Computed values

Formula & Symmetry & Functional & CBM spin splitting (G0W0+SOC, HSE06 starting point) [eV] & HSE06+G0W0 band gap with spin-orbit coupling [eV] & Energy of the lowest unoccupied d state above the CBM (G0W0 on HSE06, with SOC) [eV] \\
\hline
BaNi4O8 & R-3m, #166 & spin-polarised G0W0 from HSE06 (with r2SCAN+U's spin-orbit coupling added) & 0.00 & 2.01 & 0.00 \\
MgVO3 & Cmcm & spin-polarised G0W0 from HSE06 (with r2SCAN+U's spin-orbit coupling added) & 0.00 & 5.20 & 0.00 \\
Ba2MnO4 & I4/mmm, #139 & spin-polarised G0W0 from HSE06 (with PBEsol+U's spin-orbit coupling added) & 0.00 & 2.52 & 0.00 \\
copper metasilicate & Pmma, #51 & spin-polarised G0W0 from HSE06 (with r2SCAN+U's spin-orbit coupling added) & 0.00 & 6.28 & 0.00 \\